Simulation summary

With r²SCAN+rVV10, we obtain for an N atom (in BCl2H5HfN3; bonded to H, B and Hf; donating an H bond to N) of the adsorbed product of the step Hf-N-H* + BCl3 → Hf-N-BCl2* + HCl (earlier: HfCl4 binds at N-H and loses Cl as HCl, then NH3 replaces the grafted group's Cl with NH2, releasing HCl (three times)) on (0001) surface of β-Si3N4 with NH2 and NH coverages of 6.0 and 6.0 nm⁻² (areal coverage of 0.67 per square nanometer) (remark: the product may have lower forms) a N-H bond distance of 1.01 Å, a N-B bond distance of 1.46 Å, a N-Hf bond distance of 2.02 Å, a H-to-acceptor separation in the H bond donated to nitrogen of 2.16 Å and a height above the topmost non-hydrogen atom of the adsorbate-free surface of 1.3 Å.
With HSE06 at r²SCAN's lattice, we obtain for interstitial H next to interstitial N in diamond cubic Si in Fd-3m (charge 0, C1 symmetry) (remark: the structure may be metastable in r2SCAN) a N-H bond distance at the defect in the 64-site cell with one k-point of 1.015 Å.